Computed values

Within r2SCAN+rVV10, an otherwise bare amorphous InGaZnO4 slab carrying 12.0 adsorbed HBr per nm² (1.16 nm^2 surface supercell) (remark: a rebuilt layer, which a real surface needn't reach; one patch of a glass that a learned potential made) is found to have an average Bader charge before modification on lifted surface O bonded to 2 added H of -1.22 e and a mean Bader charge after the modification, lifted surface O bonded to 2 H of the added atoms of -1.23 e.
The etch step *Hf + *OH + HF(g) → *Hf-F + H2O(g) (HF turning OH into H2O) on hydroxylated m-HfO2(-111) with 2.3 terminal OH and 2.3 μ-OH per nm² (1.31 nm^2 surface supercell) was studied in rev-vdW-DF2//r2SCAN+rVV10 (remark: not checked against measurements; a barrierless path may exist; a better way to the gas may need less; a higher saddle may lie on the way; a lower path may exist; the saddle covers only a later part of the step), where its largest cumulative energy rise from any state to a later one on the reaction and desorption pathway equals 1.07 eV.
Within r2SCAN+rVV10, the reaction O-H* + SiMe3(NMe2) → O-SiMe2(NMe2)* + CH4 (first ligand exchange) on α-cristobalite SiO2(101) surface with a single-silanol density of 4.9 nm⁻² (periodic surface cell, 1.63 nm²) is found to have a Si-O internuclear distance across the new bond in the optimized product structure of 1.66 Å.
Within rev-vdW-DF2//r2SCAN+rVV10, the reaction GeH3* + H* → GeH2* + H2(g) (elimination from an adsorbed fragment; the group's H leaves with the other site's H) at two bonded surface atoms (Si-GeH3 and Si-H) on otherwise hydrogen-terminated Si(110) surface (periodic surface cell, 1.25 nm²) (remark: not checked against measurements) is found to have a ΔEr at the best site identified, products at infinite separation of 1.45 eV.